Simulation summary

Within r2SCAN+SOC, a (100)-oriented surface of Rh-Pt compound Rh2Pt (Pnma) (8.1 Å thick) is found to have a work function of 4.72 eV.

A (11-20)-oriented surface of vanadium cobalt silicide (VCoSi) (R-3m) (5.6 Å thick) was studied in r2SCAN, where its work function equals 4.41 eV.